Computed values

Q: What does rev-vdW-DF2 give for a sheet of FeI2 [P-3m1] (1 layer) (remark: not the ground state)?
A: The formation energy is -0.29 eV per atom.

Q: What does HSE06@PBE give for a (001)-oriented surface of LuAgSe2 [P212121] (6.7 Å film)?
A: The theoretical smallest direct gap is 3.584 eV.

Task: estimate the DFT-PBE result for a neutral vacancy on the Al sublattice (next to 1 P and 3 Sb) in ordered AlP0.5Sb0.5 [R3m] (28-atom cell, from the pure elements) (remark: doubtful).
Answer: formation energy 1.92 eV

Q: What does DFT-PBE give for a neutral native Ga interstitial in Mo4GaSe4S4 [Cm] (26-atom cell, from the pure elements) (remark: doubtful: it includes the strain energy of another functional's geometry)?
A: The formation energy is 2.49 eV.

Task: estimate the HSE06@PBE result for a (110)-oriented surface of CsKS [F-43m] (10.9 Å film).
Answer: theoretical smallest direct gap 2.718 eV

Task: estimate the DFT-PBE result for rock-salt InP [Fm-3m].
Answer: density of states within about 0.2 eV of the Fermi level 0.548 states/eV per atom and mean Fermi velocity 7.143 10⁵ m/s

Task: estimate the DFT-PBE result for inverse Heusler Mn2RuSi [F-43m] (remark: doubtful).
Answer: net magnetic moment 0.50 μB per atom

Q: What does DFT (LDA) give for a nanosheet of LiOH (lithium hydroxide) [P4/nmm] (4 layers)?
A: The ionization potential is 4.97 eV.